Calculated properties

Within transition-state theory on optB88-vdW//r²SCAN+rVV10, the reaction O-H* + Hf(NMe2)4 → O-Hf(NMe2)3* + HNMe2 (Hf(NMe2)4 = tetrakis(dimethylamido)hafnium) at a full inhibitor layer of (3-aminopropyl)triethoxysilane (bound by APTES + H* → SiC7H18NO2* + C2H6O; 1.4 per nm²) on amorphous SiO2 with 4.1 OH/nm² (1.45 nm² supercell, gas pressure 10 Pa) (remark: not checked against measurements; from a constrained structure, not a true saddle; one patch of a glass that a learned potential made; the slab has a lower form; with estimated vibrations) is found to have a log10 of the site-normalised net rate (s⁻¹) at 150 °C, parallel reactions not considered of 3.2, a log10 of the site-normalised net rate (s⁻¹) at 250 °C, parallel reactions not considered of 2.1 and a log10 of the site-normalised net rate (s⁻¹) at 350 °C, parallel reactions not considered of 1.4.